According to HSE06@PBE, a two-dimensional structure of ordered Sb₂Se₁.₅Te₁.₅ (ε_xx = +2.25%, other strain components zero, x ∥ shortest lattice vector) has an ionisation energy of 5.5 eV. According to DFT-PBEsol, HfNb2MoSi4 [Pmmm] (at 10 GPa) has a lattice constant a of 3.493 Å, a b lattice parameter of 4.512 Å, a unit-cell edge length c of 7.447 Å, a calculated density of 8.101 g/cc and an average distance from each atom to its closest neighbor of 2.536 Å.